B₂CrMn (#38)
functional: GGA-PBEsol
cell volume per atom: 8.1 Å³/atom

Cu8Be (I4/mmm)
functional: r²SCAN
r2SCAN resistivity of a square wire of width 8 nm at 300 K, including any spin-orbit correction: 10.6 micro-ohm cm
Drude relaxation time at 300 K (r2SCAN, with any spin-orbit correction): 22.3 fs
Ziman resistivity ρe-ph at T = 77 K (r²SCAN plus SOC correction, if any): 0.44 micro-ohm cm
plasma frequency ωp (r²SCAN, with any spin-orbit correction): 8.17 eV
phonon-limited temperature coefficient of resistivity α (300 K): 0.380 % per K
ratio of worst-direction to best-direction resistivity in r2SCAN, after any SOC correction: 1.08

Fe₂GaIr (#216)
functional: r²SCAN
magnetic moment per atom: 1.45 μB per atom

OV₈ (#139)
functional: Meep, on r²SCAN
wire-grid polarizer extinction ratio at 193 nm: 12.5 dB
transmittance of the wire-grid polariser at a wavelength of 193 nm: 30 %

MnPd2Cu5 (Pbam)
functional: OFR2
theoretical band gap: 0.00 eV

Al₂AsBi (#115)
functional: r²SCAN+rVV10
enthalpy of formation: -0.23 eV per atom

La₂SeSn (#141)
functional: HSE
remark: without scattering by electrons; metallic, and in good metals electrons carry most of the heat; the lattice part leaves out scattering by electrons, so may be too high
a-axis lattice thermal conductivity at 300 K (BTE, HSE06): 10.65 W/mK
κL along b at 300 K (BTE, HSE06): 10.65 W/mK
lattice thermal conductivity along the c axis at 300 K (BTE, HSE06): 8.17 W/mK
isotropic average of κl at 300 K in the absence of isotopic disorder (HSE06 Boltzmann transport calculation): 10.03 W/mK
κL along the highest-κL direction (BTE, HSE06, 300 K): 10.65 W/mK

chalcopyrite CdSb₂Si, temperature: 300
functional: GGA-PBEsol
PBEsol phonon thermal conductivity in the c direction at 300 K from the Boltzmann transport equation: 4.96 W/mK

InAlP2 (P-4m2)
functional: PBEsol, with HSE06's band energies
acoustic-phonon contribution to the hole resistivity, to the nearest 5%: 15 %
hole momentum relaxation time: 66 fs
c-axis hole mobility (tetragonal, trigonal or hexagonal crystal): 220 cm² V⁻¹ s⁻¹
μp along the axis of maximum hole mobility, from full matrix elements: 220 cm² V⁻¹ s⁻¹
magnitude of the thermoelectric power α for hole doping of 10¹⁸ cm⁻³ within that model: 420 μV/K
HSE06 valence-band density-of-states mass: 0.59 mₑ

HgMgSe₄Zn₂ (#121)
functional: r²SCAN
ρ: 5.55 g/cm^3
energy relative to competing phases: 20 meV per atom
cohesive energy (E_coh): 2.74 eV per atom

Ge₃Sc₅ (#193)
functional: phonons alone in r²SCAN, at 300 K
conduction-electron mean free path at 300 K calculated with r2SCAN plus any correction for spin-orbit interaction: 4.5 nm
resistivity due to phonon scattering at 300 K, calculated with the r2SCAN functional and any correction for spin-orbit interaction: 86.22 micro-ohm cm

B₂GeO₆Sr (#148)
functional: a photodiode's simulation (drift-diffusion, with HSE06's gap and AMSET on r²SCAN's bands)
bandwidth × quantum efficiency: 0.00 GHz
quantum efficiency at a wavelength of 248 nm: 0.00 %

defect chalcopyrite Ga₂S₄Zn (#82)
functional: r²SCAN+rVV10
cell volume per atom: 20.6 Å³/atom

Sr3LuIrO6 (R-3c), gap: HSE06, wavelength: 285, period: 100, width: 30, height: 150
functional: Meep, on r²SCAN with the gap of HSE06
wire-grid polarizer extinction ratio at 285 nm: 6.5 dB
transmittance of the wire-grid polariser at a wavelength of 285 nm: 81 %

LiCa2FeN2 (P42/mnm)
functional: r²SCAN
remark: without LO-TO splitting
highest Γ-point phonon frequency: 713 cm-1

SrSiO3 (Pm-3m)
functional: QSGW
Eg^dir (QSGW): 7.96 eV